Simulation summary

According to rev-vdW-DF2//r2SCAN+rVV10, the reaction [C4H9O3P]H* + Hf(NMe2)4 → [C4H9O3P]Hf(NMe2)3* + HNMe2 (Hf(NMe2)4 = tetrakis(dimethylamido)hafnium) at a full inhibitor layer of butylphosphonic acid (bound by BuPO3H2 + OH* → PC4H10O3* + H2O; 3.4 per nm²) on amorphous SiO2 with 4.1 OH per nm² (1.45 nm² cell) (remark: not checked against measurements; one patch of a glass that a learned potential made; the slab has a lower form; the top may be a constrained point on the way into the layer) has an E<sub>TS</sub> relative to the separated reactants of -0.29 eV.